Calculated properties

formula	space group	case	functional	remark	result
ScCuMg$_{2}$S$_{4}$	Amm2, No. 38	-	optB88-vdW	doubtful: it includes the strain energy of another functional's geometry	energy relative to the I$\bar{4}$2m ordering 52.85 meV per atom
AgCuY$_{2}$Se$_{4}$	Pm, No. 6	-1.2% equibiaxial strain in (001)	r2SCAN	-	maximum distance from Ag to its first-shell neighbors 2.654 angstrom; out-of-plane strain ε$_{⊥}$ for the (001) orientation 1.076 %
Zn$_{2}$Cd$_{5}$Se$_{2}$Te$_{5}$	R3m, No. 160	+0.8% uniaxial deformation along [0001]	HSE06	-	calculated smallest direct gap 1.028 eV
Ru$_{5}$MnSi$_{4}$	P4/mmm, No. 123	-	LDA	not the ground state	electronic DOS in a window of about ±0.2 eV centered on the Fermi energy 0.418 states/eV per atom; highest spin magnetic moment among all atomic sites 3.092 μB